monoclinic HfO2 (P21/c), C on O's site next to La on Hf's site, on the O site with 4 Hf neighbours at a mean 2.20 Å, net spin 0 μB at charge -1 and 1 μB at charge -2, in a metastable form at charge -1 by DD-r2SCAN (remark: a lower electronic state was found; such barriers missed their lab check, and real ones can be far lower) → classical electron capture barrier at charge -1 from the configuration coordinate diagram 2.14 eV, ΔEb for e⁻ capture (Marcus), initial charge state -1 2.09 eV
α-quartz silicon dioxide (P3₂21, #154), S substituting for O complexed with Sn substituting for Si (S_O–Sn_Si), spin magnetic moments of 0 and 1 μB in charge states 0 and -1, respectively by HISS (remark: one vibration describes it poorly; such barriers missed their lab check, and real ones can be far lower) → classical electron capture barrier at charge 0 from the configuration coordinate diagram 0.00 eV, ΔEb for e⁻ capture (Marcus), initial charge state 0 0.00 eV
2H-aluminum nitride, Ti substituting for Al complexed with H at an interstitial site (Ti_Al–Hᵢ), M_tot = 1 μ_B at q = +1, M_tot = 0 μ_B at q = 0, metastable state at q = +1 by DD-r2SCAN (remark: one charge is never the lowest (negative U); such barriers missed their lab check, and real ones can be far lower) → classical electron capture barrier at charge +1 from the configuration coordinate diagram 2.17 eV, classical thermal barrier for hole capture from the 1D configuration-coordinate model, starting charge state 0 0.20 eV, Marcus-theory energy barrier to hole capture, initial charge 0 0.06 eV
cubic indium(III) oxide, N substituting for O complexed with an O vacancy (N_O–V_O), M_tot = 1 μ_B at q = +2, M_tot = 0 μ_B at q = +1, metastable state at q = +1 by HISS (remark: one charge is never the lowest (negative U); such barriers missed their lab check, and real ones can be far lower) → classical electron capture barrier at charge +2 from the configuration coordinate diagram 0.09 eV, ΔEb for e⁻ capture (Marcus), initial charge state +2 0.06 eV
cubic boron arsenide, Fe substituting for B (Fe_B), spin magnetic moments of 5 and 4 μB in charge states 0 and -1, respectively by HSE06 (remark: the spin is unsure; such barriers missed their lab check, and real ones can be far lower) → classical thermal barrier for hole capture from the 1D configuration-coordinate model, starting charge state -1 1.44 eV, Marcus-theory energy barrier to hole capture, initial charge -1 1.58 eV
diamond cubic silicon (Fd-3m, #227), substitutional Sn complexed with substitutional Te (Sn_Si–Te_Si), spin magnetic moments of 0 and 1 μB in charge states +2 and +1, respectively by DD-r2SCAN (remark: such barriers missed their lab check, and real ones can be far lower) → classical thermal barrier for hole capture from the 1D configuration-coordinate model, starting charge state +1 1.84 eV
3C-gallium(III) phosphide, Ag substituting for Ga (Ag_Ga), spin magnetic moments of 2 and 1 μB in charge states 0 and -1, respectively by HISS (remark: the spin is unsure; from an extrapolated curve; such barriers missed their lab check, and real ones can be far lower) → classical thermal barrier for hole capture from the 1D configuration-coordinate model, starting charge state -1 0.32 eV
wurtzite ZnO (P63mc), As on O's site, net spin 1 μB at charge +4 and 0 μB at charge +3 by r2SCAN (remark: it has rearranged away from the named sites; one charge is never the lowest (negative U); the same atoms are lower as another defect; an unsure charge correction; one charge would lose its carrier to a band; such barriers missed their lab check, and real ones can be far lower) → classical thermal barrier for hole capture from the 1D configuration-coordinate model, starting charge state +3 0.42 eV
ordered Hf₀.₅Zr₀.₅O₂ (Pc, #7), N at an interstitial site (Nᵢ), M_tot = 1 μ_B at q = +4, M_tot = 0 μ_B at q = +3, metastable state at q = +3 by DD-r2SCAN (remark: one charge is never the lowest (negative U); an unsure charge correction; the host also self-traps holes; from an extrapolated curve; such barriers missed their lab check, and real ones can be far lower) → classical thermal barrier for hole capture from the 1D configuration-coordinate model, starting charge state +3 0.10 eV, Marcus-theory energy barrier to hole capture, initial charge +3 0.11 eV
rutile titania, Al substituting for Ti (Al_Ti), spin magnetic moments of 1 and 0 μB in charge states 0 and -1, respectively by HSE06 (remark: depends on the cell's size; the host also self-traps holes; from an extrapolated curve; such barriers missed their lab check, and real ones can be far lower) → classical thermal barrier for hole capture from the 1D configuration-coordinate model, starting charge state -1 0.19 eV, Marcus-theory energy barrier to hole capture, initial charge -1 0.19 eV
4H-silicon carbide, F substituting for C complexed with a C vacancy (F_C–V_C), h and k C sites, moment 0 μB for q = +1 and 1 μB for q = 0, metastable structure for q = 0 by HISS (remark: it has rearranged away from the named sites; such barriers missed their lab check, and real ones can be far lower) → classical electron capture barrier at charge +1 from the configuration coordinate diagram 0.16 eV, ΔEb for e⁻ capture (Marcus), initial charge state +1 0.10 eV, Marcus-theory energy barrier to hole capture, initial charge 0 2.19 eV
wurtzite gallium(III) nitride (P6₃mc, #186), Mg substituting for Ga complexed with a Ga vacancy (Mg_Ga–V_Ga), M_tot = 2 μ_B at q = 0, M_tot = 3 μ_B at q = -1, metastable state at q = 0 by HSE06 (remark: may be a broken-symmetry spin state; the spin is unsure; the carrier changes its orbital on the way; from an extrapolated curve; such barriers missed their lab check, and real ones can be far lower) → classical thermal barrier for hole capture from the 1D configuration-coordinate model, starting charge state -1 0.14 eV
theta-aluminum oxide, N substituting for O (N_O), on O bonded to 3 Al at 1.79 Å on average, magnetization 1 μB per cell at charge 0 and 0 μB per cell at charge -1, not the lowest-energy form at charge -1 by HISS (remark: such barriers missed their lab check, and real ones can be far lower) → classical electron capture barrier at charge 0 from the configuration coordinate diagram 1.01 eV, ΔEb for e⁻ capture (Marcus), initial charge state 0 1.03 eV, classical thermal barrier for hole capture from the 1D configuration-coordinate model, starting charge state -1 1.37 eV, Marcus-theory energy barrier to hole capture, initial charge -1 1.24 eV
monoclinic zirconium dioxide (P2₁/c, #14), Sn substituting for Zr (Sn_Zr), spin magnetic moments of 0 and 1 μB in charge states 0 and -1, respectively by DD-r2SCAN (remark: one charge is never the lowest (negative U); from an extrapolated curve; such barriers missed their lab check, and real ones can be far lower) → classical electron capture barrier at charge 0 from the configuration coordinate diagram 0.00 eV, ΔEb for e⁻ capture (Marcus), initial charge state 0 0.02 eV
diamond-cubic Ge (Fd-3m), As on Ge's site next to Bi on Ge's site, net spin 1 μB at charge +1 and 0 μB at charge 0 by r2SCAN (remark: one charge is never the lowest (negative U); it has rearranged away from the named sites; one vibration describes it poorly; from an extrapolated curve; such barriers missed their lab check, and real ones can be far lower) → classical electron capture barrier at charge +1 from the configuration coordinate diagram 0.05 eV, ΔEb for e⁻ capture (Marcus), initial charge state +1 0.02 eV, Marcus-theory energy barrier to hole capture, initial charge 0 0.11 eV
hexagonal lanthana, N substituting for O (N_O), M_tot = 0 μ_B at q = +7, M_tot = 1 μ_B at q = +6, metastable state at q = +6 by HSE06 (remark: it has rearranged away from the named sites; one charge is never the lowest (negative U); an unsure charge correction; the carrier changes its orbital on the way; the host also self-traps holes; such barriers missed their lab check, and real ones can be far lower) → classical thermal barrier for hole capture from the 1D configuration-coordinate model, starting charge state +6 2.23 eV, Marcus-theory energy barrier to hole capture, initial charge +6 1.39 eV
monoclinic gallium(III) oxide, Hf substituting for Ga complexed with a Ga vacancy (Hf_Ga–V_Ga), at Ga sites with 4 O neighbors (average 1.84 Å) and 4 O neighbors (average 1.84 Å), spin moment 1 μB in the -1 charge state and 0 μB in the -2 charge state, with the -2 charge state in a metastable structure by DD-r2SCAN (remark: it has rearranged away from the named sites; one charge is never the lowest (negative U); the host also self-traps holes; from an extrapolated curve; such barriers missed their lab check, and real ones can be far lower) → classical thermal barrier for hole capture from the 1D configuration-coordinate model, starting charge state -2 0.61 eV
zinc-blende gallium(III) arsenide (F-43m, #216), Na substituting for Ga (Na_Ga), spin magnetic moments of 1 and 0 μB in charge states -1 and -2, respectively by r2SCAN (remark: from an extrapolated curve; such barriers missed their lab check, and real ones can be far lower) → classical thermal barrier for hole capture from the 1D configuration-coordinate model, starting charge state -2 0.14 eV, Marcus-theory energy barrier to hole capture, initial charge -2 0.07 eV
zinc-blende boron nitride, B on the N site (B_N), spin magnetic moments of 2 and 1 μB in charge states 0 and -1, respectively by r2SCAN (remark: the spin is unsure; from an extrapolated curve; such barriers missed their lab check, and real ones can be far lower) → classical electron capture barrier at charge 0 from the configuration coordinate diagram 1.50 eV, classical thermal barrier for hole capture from the 1D configuration-coordinate model, starting charge state -1 0.74 eV
sinoite (disilicon dinitride oxide), F substituting for O (F_O), M_tot = 1 μ_B at q = 0, M_tot = 0 μ_B at q = -1, metastable state at q = 0 by r2SCAN (remark: one charge is never the lowest (negative U); it has rearranged away from the named sites; one vibration describes it poorly; such barriers missed their lab check, and real ones can be far lower) → classical electron capture barrier at charge 0 from the configuration coordinate diagram 0.00 eV, ΔEb for e⁻ capture (Marcus), initial charge state 0 0.06 eV, Marcus-theory energy barrier to hole capture, initial charge -1 0.00 eV
zinc-blende indium(III) phosphide, In on the P site (In_P), spin magnetic moments of 1 and 0 μB in charge states -1 and -2, respectively by HISS (remark: such barriers missed their lab check, and real ones can be far lower) → classical electron capture barrier at charge -1 from the configuration coordinate diagram 0.00 eV, ΔEb for e⁻ capture (Marcus), initial charge state -1 0.00 eV, Marcus-theory energy barrier to hole capture, initial charge -2 1.29 eV
beta-silicon nitride (P6₃/m, #176), C substituting for Si complexed with Ge substituting for Si (C_Si–Ge_Si), M_tot = 0 μ_B at q = 0, M_tot = 1 μ_B at q = -1, metastable state at q = 0 by DD-r2SCAN (remark: from an extrapolated curve; such barriers missed their lab check, and real ones can be far lower) → classical electron capture barrier at charge 0 from the configuration coordinate diagram 0.00 eV, ΔEb for e⁻ capture (Marcus), initial charge state 0 0.03 eV, Marcus-theory energy barrier to hole capture, initial charge -1 0.73 eV
zircon-type hafnium orthosilicate, Cu substituting for Hf (Cu_Hf), spin magnetic moments of 2 and 1 μB in charge states -1 and -2, respectively by r2SCAN (remark: from an extrapolated curve; such barriers missed their lab check, and real ones can be far lower) → classical thermal barrier for hole capture from the 1D configuration-coordinate model, starting charge state -2 0.07 eV
cubic yttria (Ia-3, #206), Bi substituting for Y (Bi_Y), on Y bonded to 6 O at 2.28 Å on average, magnetization 1 μB per cell at charge -1 and 0 μB per cell at charge -2, not the lowest-energy form at charge -2 by HISS (remark: one charge is never the lowest (negative U); such barriers missed their lab check, and real ones can be far lower) → classical electron capture barrier at charge -1 from the configuration coordinate diagram 0.01 eV, ΔEb for e⁻ capture (Marcus), initial charge state -1 0.00 eV
rhombohedral perovskite LAO, Co substituting for Al (Co_Al), M_tot = 0 μ_B at q = 0, M_tot = 1 μ_B at q = -1, metastable state at q = -1 by HSE06 (remark: a lower electronic state was found; from an extrapolated curve; such barriers missed their lab check, and real ones can be far lower) → classical electron capture barrier at charge 0 from the configuration coordinate diagram 0.16 eV
rutile stannic oxide, Co substituting for Sn (Co_Sn), M_tot = 1 μ_B at q = 0, M_tot = 2 μ_B at q = -1, metastable state at q = -1 by HISS (remark: a lower electronic state was found; from an extrapolated curve; such barriers missed their lab check, and real ones can be far lower) → classical electron capture barrier at charge 0 from the configuration coordinate diagram 0.36 eV
C (Fd-3m), S on C's site next to interstitial H, net spin 1 μB at charge 0 and 0 μB at charge -1 by r2SCAN (remark: one charge would lose its carrier to a band; such barriers missed their lab check, and real ones can be far lower) → classical electron capture barrier at charge 0 from the configuration coordinate diagram 0.19 eV, ΔEb for e⁻ capture (Marcus), initial charge state 0 0.19 eV